Computed values

- MgO (magnesium oxide) in No. 225, (001) surface plane, 12.5 Å film: DFT (PBE) (remark: doubtful: it includes the strain energy of another functional's geometry) surface formation energy 0.76 J/m2; vs expt.: surface energy = 1.15 J/m² (single crystal, (001) face, 298 K, in air, cleavage)
- CsCl-type ZrOs, (110) surface plane, 13.9 Å film: WC calculated electronic band gap 0.00 eV; vs expt.: bulk ZrOs (Pm-3m): band gap = 0 eV (a metal, no gap)
- Al2InGa3N6 (aluminum indium gallium nitride) in No. 12: PET-OMat-S (machine-learned potential) ΔE_f -0.32 eV atom⁻¹
- GaAsP2 in No. 8, 2D form, 1 layer: PET-OMat-S+D3(BJ) (machine-learned potential) ΔE_f 0.13 eV atom⁻¹